{"formula": "beta-silicon nitride", "sg": "P63/m, #176", "case": "pair made of C replacing Si and C replacing Si, charge state +1, Cs symmetry", "xc": "RPBE at r²SCAN's lattice", "mean C–N distance over 3 neighbors of the defect C with the shorter nearest-N distance [angstrom]": 1.397, "d(C–N) (4th shortest bond at the defect) [angstrom]": 1.457}